First-principles data

[MVS] Mg4Zn3(0001) surface (space group P6_3/m), 9.2-Å-thick slab: work function = 3.88 eV
[optB88-vdW] FeRh4AuGa2 (space group P4/mmm): N(E) within ~0.4 eV of E_F = 0.801 states/eV per atom, spin polarisation of the electronic states near the Fermi level = 2.14 %, maximum local spin moment = 3.013 μ_B
[r2SCAN+D3(BJ)] AgCd2GaSe4 (space group I-42m), Ge_Ga defect, 1 out of 5 (remark: doubtful): substitutional energy = 1.86 eV
[rMS-RPBEl] Ti3FeAl3Si2 (space group P31m), Ni_Si defect, 1 out of 6: N(E) within ~0.4 eV of E_F = 0.603 states/eV per atom